W2NbTaSe8 (space group No. 25), -3.6% biaxial strain in the (010) plane / r2SCAN+D3(BJ) / density of states within about 0.4 eV of the Fermi energy: 0.362 states/eV per atom / energy relative to the unstrained structure: 42.04 meV atom⁻¹ / direction-averaged in-plane stress σip (positive for tension): -9.101 GPa
TaNbMo2Co12 (space group P-6m2), -0.5% biaxial strain in the (0001) plane / PBE / density of states within about 0.4 eV of the Fermi energy: 0.939 states/eV per atom / spin polarization ratio near the Fermi energy: -8.59 % / maximum local spin moment: 0.417 μB / energy relative to the unstrained structure: 1.039 meV atom⁻¹ / direction-averaged in-plane stress σip (positive for tension): -2.566 GPa
V4TiZrSi12 (space group No. 3) / vdW-DF-cx / density of states within about 0.4 eV of the Fermi energy: 0.368 states/eV per atom
B3N2As (space group C2/m) / rev-vdW-DF2 / density of states within about 0.4 eV of the Fermi energy: 0.110 states/eV per atom
NbHf2TiO8 (space group No. 47) / PBEsol (remark: doubtful) / density of states within about 0.4 eV of the Fermi energy: 0.284 states/eV per atom / spin polarization ratio near the Fermi energy: 24.68 %
Zn2Ta (space group No. 194), -1% biaxial strain in the (0001) plane / PBE (remark: doubtful) / density of states within about 0.4 eV of the Fermi energy: 0.507 states/eV per atom
PbSi6C4Ge3 (space group No. 160) / PBE / density of states within about 0.4 eV of the Fermi energy: 0.248 states/eV per atom
Zr2NbSiO8 (space group No. 115) / r2SCAN (remark: doubtful) / density of states within about 0.4 eV of the Fermi energy: 0.220 states/eV per atom
simple cubic tin, at 0.5 GPa / MS2 / density of states within about 0.4 eV of the Fermi energy: 0.547 states/eV per atom
Cr2CuS2Te2 (space group No. 8) / r2SCAN / density of states within about 0.4 eV of the Fermi energy: 0.267 states/eV per atom / spin polarization ratio near the Fermi energy: 35.46 % / maximum local spin moment: 3.059 μB
Zr3VN4 (space group Pm-3m), +1% biaxial strain in the (001) plane / LAK / density of states within about 0.4 eV of the Fermi energy: 0.198 states/eV per atom / maximum local spin moment: 2.246 μB
AlGa5N5Sb (space group No. 8) / PBE (remark: doubtful) / density of states within about 0.4 eV of the Fermi energy: 0.112 states/eV per atom
Ti2HfN3 (space group No. 12), C2/m order / PBE / density of states within about 0.4 eV of the Fermi energy: 0.418 states/eV per atom / energy per atom referenced to the Immm atomic arrangement: 0.494 meV atom⁻¹
NiPdSi2 (space group No. 25), -2.25% uniaxial strain along [001], other dimensions held / r2SCAN / density of states within about 0.4 eV of the Fermi energy: 0.249 states/eV per atom
HfSi3C2Ge2 (space group P3m1) / r2SCAN+rVV10 / density of states within about 0.4 eV of the Fermi energy: 0.237 states/eV per atom
NbTa2N3 (space group No. 189), -0.5% biaxial strain in the (0001) plane / PBEsol / density of states within about 0.4 eV of the Fermi energy: 0.079 states/eV per atom / energy relative to the unstrained structure: 1.357 meV atom⁻¹ / direction-averaged in-plane stress σip (positive for tension): -4.180 GPa